{"formula": "Zr2WAu", "sg": "Fm-3m", "xc": "HSE06", "density of states within about 0.2 eV of the Fermi level [states/eV per atom]": 0.764, "mean Fermi velocity [10⁵ m/s]": 3.848, "shear modulus (Hill average) [GPa]": 57.47, "Young's modulus (Hill average) [GPa]": 154.4, "elastic constant C11 [GPa]": 226.2, "elastic constant C12 [GPa]": 132.8}
{"formula": "ordered ZnS0.4Se0.2Te0.4", "sg": "C2/m", "xc": "HSE06", "density of states within about 0.2 eV of the Fermi level [states/eV per atom]": 0.078}
{"formula": "ScZr2MgN", "sg": "P4/mmm", "case": "biaxial ε∥ = +2.4%, (001) plane", "xc": "LDA", "density of states within about 0.2 eV of the Fermi level [states/eV per atom]": 0.506, "energy relative to the unstrained cell [meV/atom]": 17.73, "mean in-plane stress, positive in tension [GPa]": 6.558}
{"formula": "Mg2Hf3Cu", "sg": "P4/mmm", "xc": "r2SCAN+SOC", "density of states within about 0.2 eV of the Fermi level [states/eV per atom]": 1.006}
{"formula": "Ru2NiAl3", "sg": "P4/mmm", "xc": "HSE12s", "density of states within about 0.2 eV of the Fermi level [states/eV per atom]": 0.271}
{"formula": "WVC2", "sg": "Amm2", "xc": "SCAN", "density of states within about 0.2 eV of the Fermi level [states/eV per atom]": 0.708}
{"formula": "D022 NbAl3", "sg": "I4/mmm", "case": "-0.8% biaxial strain in the (110) plane", "xc": "HSE06", "density of states within about 0.2 eV of the Fermi level [states/eV per atom]": 0.116, "energy relative to the unstrained cell [meV/atom]": 2.266, "mean in-plane stress, positive in tension [GPa]": -2.937}
{"formula": "ordered Hf0.5Zr0.5TiAs", "sg": "I4mm", "xc": "HSE06", "density of states within about 0.2 eV of the Fermi level [states/eV per atom]": 0.362, "shear modulus (Hill average) [GPa]": 80.38, "Young's modulus (Hill average) [GPa]": 204.9, "elastic constant C11 [GPa]": 227.8, "elastic constant C12 [GPa]": 133.8, "elastic constant C13 [GPa]": 89.24}
{"formula": "CuPtAl2", "sg": "Pmmm", "case": "at the lattice parameters of IrPtAl2", "xc": "mBEEF", "density of states within about 0.2 eV of the Fermi level [states/eV per atom]": 0.291, "mean Fermi velocity [10⁵ m/s]": 8.088}
{"formula": "Hg4MgS5", "sg": "R-3m", "xc": "PBEsol", "remark": "doubtful", "density of states within about 0.2 eV of the Fermi level [states/eV per atom]": 0.384}
{"formula": "TaWSe3S", "sg": "Pm", "case": "biaxial ε∥ = -0.75%, (001) plane", "xc": "LDA (VWN)", "density of states within about 0.2 eV of the Fermi level [states/eV per atom]": 0.526}
{"formula": "TaNi4Ga", "sg": "F-43m", "xc": "LDA", "density of states within about 0.2 eV of the Fermi level [states/eV per atom]": 0.930}